Calculated properties

Crystal	Functional	Remark	Thermochemical threshold at 0 K [eV]
gas-phase dissociative ionization e⁻ + Ta(NEt)Cl3 → TaCl3⁺ + NEt + 2 e⁻	CCSD(T)//ωB97X-D3(BJ)	not checked against measurements	13.89